Simulation summary

| Compound | Symmetry | System | Theory | Remark | Result |
|---|---|---|---|---|---|
| trirutile zinc tantalate | - | - | DFT-HSE06 | - | formation enthalpy -2.64 eV atom⁻¹ |
| AuAsO4 | I-4, tetragonal | (100) face, 12.1 Å thick film | DFT-HSE06 | - | E_vac − E_CBM 5.68 eV |
| In4Ga2AlP7 | R3m | neutral P vacancy (site 3 of 7), 42-atom cell, from the pure elements | DFT (LDA) | doubtful: it includes the strain energy of another functional's geometry | ΔE_f 2.63 eV |
| La3YBi2Sb2 | Cmmm | - | DFT-HSE06 | - | near-Fermi-level density of states (DOS, window half-width ≈ 0.4 eV) 0.093 states/eV per atom |
| ZrTi3C2S2 | P3m1, trigonal | (11-20) face, 6.5 Å thick film | DFT-HSE06 | - | calculated bandgap 0.00 eV |
| Ta4Nb3N7 | P-6m2, hexagonal | - | MACE-MPA-0 (machine-learned potential) | - | single-crystal elastic constant C44 122.7 GPa; ν_VRH 0.312 |
| SrTe2 | I4/mcm | - | N12-SX | - | calculated bandgap 0.89 eV |
| Mg2CuAs2O8 | P-1, triclinic | (001) face, 12.4 Å thick film | DFT-PBEsol | - | calculated bandgap 0.84 eV |